Task: estimate the DFT (r2SCAN) result for V replacing Al at a mixed edge–screw threading dislocation with an a+c Burgers vector in AlN in No. 186 (Burgers vector b = 1/3⟨11-23⟩, ξ ∥ [0001], glide plane (1-100), most stable core structure found, defect spacing of 10.0 Å along the dislocation line).
Answer: dNN(V) at the dislocation core, q = 0 2.00 angstrom, Loewdin partial charge of the vanadium atom at the dislocation core, for overall defect charge 0 1.24 e, Hirshfeld moment on the V atom at the dislocation core (q = 0) 1.73 μ_B, separation between the most favourable binding site and the centre of the dislocation core in charge state 0 3.8 angstrom and Voronoi excess volume, before segregation, of its most favourable core site at charge 0 15.1 %

Task: estimate the DFT (PBEsol) result for vanadium replacing tungsten at the 71-degree mixed (1/2)⟨111⟩ dislocation in W in No. 229 (Burgers vector b = 1/2⟨111⟩, ξ = ⟨111⟩, glide on (110), linear defect density of 1 per 8.2 Å).
Answer: distance between V and its closest neighboring atom in the bulk 2.71 angstrom and Löwdin partial charge of V in bulk material 0.33 e

Q: What does DFT (PBEsol) give for V solute substituting for Pt at the 60° dislocation with Burgers vector 1/2⟨110⟩ in Pt in No. 225 (Burgers vector b = 1/2⟨110⟩, ξ = ⟨110⟩, glide on (111), linear defect density of 1 per 8.3 Å)?
A: The distance between V and its closest neighboring atom in the bulk is 2.71 angstrom and the Löwdin partial charge of V in bulk material is 0.36 e.